formula; case; theory; remark; energy of the unreacted molecule adjacent to the bond vs. the isolated molecule and guest-free glass [eV]
non-crystalline GeSe2; reaction Se-Se + H2S → Se-SH + H-Se of one molecule with one Se-Se bond, at one 2.36 Å bond picked as typical, with the attacked Se bonded to 1 Ge and 1 Se, and the leaving Se to 1 Se and 1 Ge at an angle of 101° to the bond; r2SCAN+rVV10; "not checked against measurements; a learned potential made the glass"; -0.33